Task: estimate the PBEsol result for orthorhombic LaN2OTa (space group Fmmm) (started as Fmmm).
Answer: median energy of the optical transitions 3.699 eV

Q: What does HSE06 give for orthorhombic As2BrClSr4 (space group Cmmm) (P2/m order with 62% unlike pairs)?
A: The density is 4.094 g/cm³ and the mean distance to the nearest neighbour is 3.067 Å.

Task: estimate the optB88-vdW result for tetragonal AgRu3Ti8 (space group P4/mmm) (remark: doubtful: it includes the strain energy of another functional's geometry).
Answer: formation energy -0.4 eV/atom

Task: estimate the LDA result for Al6N4PAs (space group P3m1) (on the lattice of Ga6N4PAs).
Answer: density of states within about 0.4 eV of the Fermi level 0.100 states/eV per atom

Task: estimate the PBEsol result for orthorhombic AgCo2CuNi12 (space group Cmmm).
Answer: density of states within about 0.4 eV of the Fermi level 1.382 states/eV per atom, spin polarisation near the Fermi level -64.26 % and largest spin moment on one atom 1.740 μB

Q: What does r2SCAN give for trigonal AlNaSe2 (space group P-3m1)?
A: The hole mass (harmonic mean over directions) is 0.558 m_e, the shear modulus (Hill average) is 32.65 GPa, the Young's modulus (Hill average) is 81.20 GPa, the elastic constant C11 is 118.1 GPa and the elastic constant C12 is 38.55 GPa.

Task: estimate the TASK result for orthorhombic Se8VW3 (space group Pmm2) (-1.5% biaxial strain in the (010) plane, other dimensions held).
Answer: density of states within about 0.4 eV of the Fermi level 0.248 states/eV per atom

Q: What does PBEsol give for Zn2SSe (space group P-4m2)?
A: The formation energy is -0.7 eV/atom.

Task: estimate the r2SCAN result for monoclinic AgHg2InS2Se2 (space group Pc).
Answer: density 6.499 g/cm³, mean distance to the nearest neighbour 2.543 Å, lattice constant a 7.280 Å, lattice constant b 8.537 Å, lattice constant c 8.546 Å and β of the conventional cell 125.5 °

Task: estimate the PBEsol result for FePbGe (space group P42/mcm).
Answer: density of states within about 0.4 eV of the Fermi level 0.705 states/eV per atom, spin polarisation near the Fermi level -28.28 %, largest spin moment on one atom 1.857 μB and energy relative to the Ima2 order 17.53 meV/atom

Q: What does r2SCAN give for rhombohedral BiInS2 (space group R-3m) (+2.4% biaxial strain in the (0001) plane, other dimensions held)?
A: The density of states within about 0.2 eV of the Fermi level is 0.143 states/eV per atom, the energy relative to the unstrained cell is 11.24 meV/atom and the mean in-plane stress, positive in tension is 2.820 GPa.

Task: estimate the LDA result for Co4NiCu (space group P-6).
Answer: lowest optical phonon at the zone centre (negative if imaginary) 159.1 cm⁻¹

Q: What does PBEsol give for Mo (space group P6/mmm)?
A: The density of states within about 0.2 eV of the Fermi level is 1.312 states/eV per atom and the mean Fermi velocity is 4.196 10⁵ m/s.

Q: What does PBEsol give for Sn5Ge4Si (space group Cm)?
A: The theoretical band gap is 0.0 eV.

Task: estimate the PBEsol result for cubic CuTi (space group Pm-3m) (on the lattice of CuHf).
Answer: magnetic moment 0.5 μB/atom

Q: What does PBEsol give for cubic F6In2MnZn (space group Fm-3m) (-2% uniaxial strain along [110])?
A: The magnetic moment is 0.5 μB/atom.